DFT results

At the r2SCAN meta-GGA level, InMg2Ca3 (space group Cmmm) shows a ΔEf of -0.27 eV per atom.
At the r2SCAN meta-GGA level, TlMg3Li6 (space group P21/m) shows an average Bader charge of Li of 0.84 e, an average Bader charge of Mg of -0.93 e and an average Bader charge of Tl of -2.23 e.
At the r2SCAN+rVV10 level, GaAgCs2Cl6 (space group Fm-3m) shows an average Bader charge of Cs of 0.87 e, an average Bader charge of Ag of 0.67 e, an average Bader charge of Ga of 1.67 e and an average Bader charge of Cl of -0.68 e.
At the r2SCAN meta-GGA level, Zr3CoIr2ZnAl2 (space group Amm2) shows a ΔEf of -0.75 eV per atom.